Formula  Space group  System  Method  Result
CN2Nb3W  #44  -  MS-B86bl  density of states within about 0.2 eV of the Fermi level 0.350 states/eV per atom
Mo5Nb2Ta  #139  -  LDA  density of states within about 0.2 eV of the Fermi level 0.518 states/eV per atom
Y2RhSi  Amm2  -  PBEsol  density of states within about 0.2 eV of the Fermi level 0.719 states/eV per atom; mean Fermi velocity 2.969 10⁵ m/s; shear modulus (Hill average) 30.20 GPa; Young's modulus (Hill average) 81.75 GPa; Poisson's ratio (Hill average) 0.353; longitudinal speed of sound in a polycrystal 4.692 km/s
hexagonal close-packed Ir  -  -  optB88-vdW  density of states within about 0.2 eV of the Fermi level 1.258 states/eV per atom; mean Fermi velocity 5.055 10⁵ m/s
ordered Mg0.4Hg0.6O  #139  -  r2SCAN  density of states within about 0.2 eV of the Fermi level 0.258 states/eV per atom
S3SeVZr  #156  -  SCAN+rVV10  density of states within about 0.2 eV of the Fermi level 0.206 states/eV per atom; spin polarisation near the Fermi level 86.65 %; largest spin moment on one atom 1.396 μB
C5Si2Ta2V  #156  -  LDA  density of states within about 0.2 eV of the Fermi level 0.429 states/eV per atom
ordered ScAl0.25Ga0.75  #8  under 10 GPa pressure  SG4  density of states within about 0.2 eV of the Fermi level 1.029 states/eV per atom